Calculated properties

| Formula | Symmetry | Case | Method | Result |
|---|---|---|---|---|
| AlPtMn | P63/mmc | u: 3.0, double counting: fixed, bands: pbesol, kelvin: 600 | PBEsol+DMFT at 600 K with U = 3 eV and a fixed double counting, paramagnetic | theoretical paramagnetic-phase band gap from dynamical mean-field theory 0.0 eV; maximum persistent local magnetic moment along one axis in the paramagnetic state (DMFT) 3.51 Bohr magnetons; maximum root-mean-square z component of the instantaneous local moment in DMFT 3.68 Bohr magnetons |
| Cu2SrO3 | Cmmm | double counting: following, bands: pbesol, kelvin: 600 | PBEsol+DMFT at 600 K with no U on the anions | magnetic-ion share of the DMFT DOS at the gap edge where that share is smaller (0 if gapless or if a wide band sets the gap) 0.00 % |
| Ca3SiBr2 | Immm | - | r2SCAN+rVV10 | G-modulus 20 GPa; Young's modulus E 50 GPa |
| GaFeBi2O6 | R3 | - | DFT-HSE06 | volume 12.4 A^3/atom |
| La3AlO6 | Cmc21 | - | DFT-HSE06 | theoretical Eg^dir 5.85 eV |
| Pd2SeI2 | I41/amd | - | optB86b-vdW | formation energy from the elements -0.16 eV/atom |
| Ir2GaB2 | Cmmm | no spin | DFT-r2SCAN | volume 11.3 A^3/atom |
| RuThSi2 | P21/m | - | DFT-r2SCAN | ρ 8.70 g/cc; decomposition energy ΔEd (compound minus competing phases) 16 meV atom⁻¹; E_coh 6.28 eV/atom; density of states at the Fermi level 0.34 per eV per atom |